DFT results

1. germanium dioxide (space group Pna21), -0.5% uniaxial strain along [100]: r2SCAN+rVV10 energy relative to the unstrained cell 0.049 meV/atom, uniaxial stress, positive in tension -0.210 GPa
2. AgLaOSe (space group P4/nmm), +1% uniaxial strain along [001]: PBEsol (remark: doubtful) static dielectric constant 22.2